| crystal | symmetry | functional | remark | magnetic moment [μB per atom] |
|---|---|---|---|---|
| Li4Ga3H12(BH4) | Pm | r2SCAN | - | 0.00 |
| double perovskite Ba2InSbO6 | - | r2SCAN | - | 0.00 |
| CuMnO3 | P-1 | r²SCAN+U | - | 0.40 |
| CaFeO(BO3) | Cm | r2SCAN | - | 0.00 |
| LaY2In3 | P-3m1 | PBE | - | 0.00 |
| K4Pt3Sb2 | P-3m1 | r²SCAN+rVV10 | - | 0.00 |
| Rb2IrN2 | P-3m1 | r2SCAN | - | 0.00 |
| NaLi2TaTe4 | P-42m | r²SCAN+rVV10 | - | 0.00 |
| Gd2Cu10P7 | P-3m1 | r2SCAN | the magnetic order is undecided | 0.00 |
| K2AlF5·H2O | Cmcm | r2SCAN | - | 0.00 |
| CdTe | I41md | r²SCAN+D4 | - | 0.00 |
| TaCuAlH | P4/nmm | r2SCAN | - | 0.00 |
| HfTiBi | I4/mmm | r2SCAN | - | 0.00 |
| Y2CuMnO6 | P21/c | r2SCAN | - | 0.20 |
| BaPbTi2O6 | I4mm | r2SCAN | - | 0.00 |
| CdI2-type magnesium diiodide | - | HSE06+D3 | - | 0.00 |
| Ba3SrSn2O8 | Amm2 | r2SCAN | - | 0.00 |
| HfTiAs | Pnma | r2SCAN | the magnetic order is undecided | 0.08 |
| B2 ScAg | Pm-3m | PBE | - | 0.00 |
| MgCrN2 | R-3m | r2SCAN | - | 0.50 |
| Ce2U4Co9B4 | P6/mmm | r2SCAN | the magnetic order is undecided | 0.02 |
| BaBeSi2O6 | Cc | r2SCAN | - | 0.00 |
| stannite CuZn2InS4 | I-42m | r²SCAN+rVV10 | - | 0.00 |
| KAsF6 | R-3 | r2SCAN | - | 0.00 |